DFT results

r2SCAN ΔSCF on r2SCAN+rVV10 geometries run on α-cristobalite SiO2(101) with 4.9 single silanols per nm², C atom (in C8H13HfO; bonded to 3 C and Hf) of the adsorbed product of the step O-H* + Hf(MeCp)2Me(OMe) → O-Hf(MeCp)Me(OMe)* + MeCpH, coverage 0.61 per nm² (remark: its lab check passed, but had no case like this; the product may have lower forms) finished: core-level C 1s binding energy (from the vacuum level of the adsorbate-free surface, calibrated to one measured line) = 290.35 eV